- Ga2Co11Ba6O26 (P-3m1): r2SCAN+U N_V (300 K) 8.2e+20 cm⁻³, energy offset ΔE to the next same-spin valence band 0.00 eV, ΔE to VB top of opposite spin 0.12 eV
- C10H8Cl2CuN2 (P-1): r2SCAN+rVV10 N_V (300 K) 2e+20 cm⁻³, energy offset ΔE to the next same-spin valence band 0.01 eV, ΔE to VB top of opposite spin 0.26 eV
- Np3LiNa2Se6 (C2/m): r2SCAN+rVV10 N_V (300 K) 4.7e+19 cm⁻³, energy offset ΔE to the next same-spin valence band 0.09 eV, ΔE to VB top of opposite spin 1.71 eV
- SrCuPuS3 (Cmcm): DFT-r2SCAN N_V (300 K) 2.5e+19 cm⁻³, energy offset ΔE to the next same-spin valence band 0.18 eV, ΔE to VB top of opposite spin 1.11 eV
- CoGaCr2O6 (R3): r2SCAN+U N_V (300 K) 9e+20 cm⁻³, energy offset ΔE to the next same-spin valence band 0.03 eV, ΔE to VB top of opposite spin 0.90 eV
- BaRhS2O8 (P-1): DFT-r2SCAN N_V (300 K) 6.4e+20 cm⁻³, energy offset ΔE to the next same-spin valence band 0.17 eV, ΔE to VB top of opposite spin 0.06 eV
- C30H26Cu3N4O10 (P-1): r2SCAN+rVV10 N_V (300 K) 2.7e+20 cm⁻³, energy offset ΔE to the next same-spin valence band 0.12 eV, ΔE to VB top of opposite spin 0.06 eV
- TlMo(AsO4)2 (P-1): r2SCAN+U N_V (300 K) 4.2e+20 cm⁻³, energy offset ΔE to the next same-spin valence band 0.34 eV, ΔE to VB top of opposite spin 0.41 eV
- SnTiGaCl6 (C2): r2SCAN+U+rVV10 N_V (300 K) 4.4e+19 cm⁻³, energy offset ΔE to the next same-spin valence band 1.00 eV, ΔE to VB top of opposite spin 0.62 eV
- GdTlP2S6 (P21): r2SCAN+rVV10 N_V (300 K) 5.2e+19 cm⁻³, energy offset ΔE to the next same-spin valence band 0.16 eV, ΔE to VB top of opposite spin 0.02 eV
- Sr4Sn3VO12 (Fmmm): r2SCAN+U N_V (300 K) 1.5e+20 cm⁻³, energy offset ΔE to the next same-spin valence band 1.30 eV, ΔE to VB top of opposite spin 1.29 eV
- CoNiTlCl6 (P312): r2SCAN+U+rVV10 N_V (300 K) 3.1e+19 cm⁻³, energy offset ΔE to the next same-spin valence band 0.47 eV, ΔE to VB top of opposite spin 0.16 eV